Formula & Symmetry & Case & Functional & Theoretical E$_g$ [eV] \\
\hline
MnF$_3$ & C2/c & - & r²SCAN+rVV10 & 0.09 \\
Na$_2$CuP & Cmcm & - & HSE06 hybrid DFT & 1.32 \\
Al$_2$Ge$_2$O$_7$ & C2/c & - & HSE06 hybrid DFT & 5.69 \\
CaAg2SiSe4 & I222 & - & HSE06 hybrid DFT & 1.02 \\
CaZr(BO$_3$)$_2$ & R-3 & - & HSE06 hybrid DFT & 6.29 \\
Ba3SnO5 & I4/mcm & - & DD-RSH-CAM with spin-orbit coupling & 4.30 \\
U2Re & C2/m & no spin & r2SCAN meta-GGA & 0.00 \\
BaSiF6 & R-3m & - & HSE06 hybrid DFT & 10.16 \\